A Zn-site vacancy (VZn) in wurtzite ZnO [P6_3mc] (energetically preferred configuration in each charge state) was studied in HSEsol (remark: not checked against measurements), where its relaxation volume for q = -2, E_F at the VBM equals 1.5 Å³, its defect relaxation volume in charge state -2 at E_F = E_CBM equals -3.2 Å³, its dE_f/dε_∥ ((001) biaxial strain, tension positive, charge state -2, E_F = E_VBM) equals -22 meV/% and its dE_f/dε (uniaxial stress ∥ [100], tensile ε > 0, q = -2, E_F = E_VBM) equals -6 meV/%.